With r2SCAN+rVV10, we obtain for Ge_1 on Mo(110) a distance to the nearest Mo atom (at the easiest hop's saddle) of 2.49 Å, a height above the clean surface's outermost atom (at the easiest hop's saddle) of 2.01 Å, a Bader charge (at the easiest hop's saddle) of -0.30 e and a magnitude of its Hirshfeld spin moment (at the easiest hop's saddle) of 0.00 μB.